Calculations on rock-salt aluminium nitride (+1.6% uniaxial deformation along [111], cell otherwise fixed) with PBEsol yield a calculated band gap of 4.19 eV. In the lab, unstrained AlN (wurtzite, P63mc) shows a band gap of 6.0 eV (300 K).

With HSE06, we obtain for tetragonal dinickel phosphide (I4/mcm) (at a pressure of 8 GPa) (remark: without LO-TO splitting) a highest-frequency Γ mode without LO–TO splitting of 458 cm^-1.

With optPBE-vdW, we obtain for rhombohedral GaZn3Sc4 (R-3m) a density of states N(E) averaged over approximately EF ± 0.2 eV of 0.872 states/eV per atom.

Calculations on orthorhombic MoNb2 (Cmcm) with MACE-MPA-0 (machine-learned potential) yield a Voigt–Reuss–Hill shear modulus of 47.00 GPa, a polycrystalline Young's modulus (Hill) of 131.6 GPa, a Poisson's ratio (Voigt–Reuss–Hill average) of 0.400, a longitudinal sound velocity vl (polycrystalline) of 5.585 km s⁻¹, a transverse sound velocity vt of the polycrystalline aggregate of 2.280 km s⁻¹ and an elastic Debye temperature θD of 297.4 K.

With r²SCAN-L, we obtain for tetragonal Au3Zr2Cd (P4/mmm) a cell volume per atom of 19.8 A^3/atom.

With PBEsol, we obtain for orthorhombic TiPb2Se2S2 (Fmm2) a minimum optical phonon frequency ω_min at the Γ point (imaginary modes negative) of 38.90 cm^-1.

Calculations on Sn7STe6 (R-3m) with HSE06 (remark: doubtful: the gap is so narrow that the bands may be crossed or inverted) yield a calculated band gap of 0.12 eV.

With r2SCAN, we obtain for hexagonal CuTi3N (P6_3/mmc) (in the unit cell of Ti3AuN) a density of states N(E) averaged over approximately EF ± 0.2 eV of 0.765 states/eV per atom.

Calculations on CdZn3S3Te (P3m1) with PBEsol+D3(BJ) (remark: doubtful: it includes the strain energy of another functional's geometry) yield a formation enthalpy of -0.59 eV per atom.

With HSE06, we obtain for tetragonal NiRu2Hf3 (P4/mmm) a calculated band gap of 0.00 eV.

With HISS, we obtain for orthorhombic SnCu2Ca2 (Cmmm) a density of states N(E) averaged over approximately EF ± 0.2 eV of 0.351 states/eV per atom.

Calculations on Pb3CdTe4 (C2/m) with AM05 yield a calculated band gap of 0.34 eV.